formula  case  theory  remark  H dissociation energy to an interstitial site 4.9 Å into GaN, E_F at E_V of GaN (positive if bound) [eV]  H binding energy, interstitial reference 4.9 Å into the GaN (positive = bound), E_F at the GaN midgap [eV]
C on Ga's site with added H near the interface of Si3N4 on the polar faces of GaN  3.7 Å into the GaN from interface 1, the Ga face, (0001), of GaN against Si3N4  r2SCAN meta-GGA  one site in one model; the passivant doesn't stay bonded at the defect; not checked against measurements  1.10  1.41